According to r2SCAN, HfPd2Zr3 [#99] has an intrinsic resistivity at 300 K of 22 μΩ·cm.
At the LDA level, sodium aluminum iodide [#82] (constrained to the CuAlI4 lattice) shows a calculated electronic band gap of 3.1 eV.
According to PBEsol, AgH6RhSr [#216] has a V/N of 10 Å³/atom.
According to r2SCAN, Al3AsInSb3 [#160] (constrained to the InAl3PSb3 lattice) has an avg. NN distance r_NN of 2.572 angstrom and a mean bond length between the As site and its 4 nearest neighbours of 2.537 angstrom.
At the r2SCAN level, Be2NaP2Rb [#99] (remark: doubtful) shows an average high-frequency dielectric constant of 6.662 and a long-wavelength refractive index n_∞ averaged over polarisation directions of 2.581.
According to BEEF-vdW, Ga3Al2BP6 [P3m1] has a V/N of 19 Å³/atom.
At the MACE-MPA-0 (machine-learned potential) level, Br3Cl2Cs2ITh [#42] shows an E_form of -2.0 eV/atom.
According to r2SCAN, V2TiSiC4 [P3m1] (+1.5% uniaxial strain along [0001]) has a density of states within about 0.2 eV of the Fermi energy of 0.485 states/eV per atom, an E(ε) − E(0) of 2.174 meV atom⁻¹ and a uniaxial stress (tension positive) of 3.907 GPa.
At the PBEsol level, AgBaGaZn2 [#44] (at a pressure of 2 GPa) shows a V/N of 21 Å³/atom.
According to PBEsol+U, Ag2BaF8Ti [#10] ((100) biaxial strain, ε = -0.75%) has an E(ε) − E(0) of 0.534 meV atom⁻¹ and a mean in-plane normal stress in the tension-positive convention of -0.746 GPa.
At the PBEsol level, BeCu2S3SeSn [#1] (at a pressure of 5 GPa) shows a V/N of 18 Å³/atom.
At the PET-MAD-S 1.6 (machine-learned potential) level, Ca2CdTe5Zn2 [#119] shows an E_form of -1.0 eV/atom.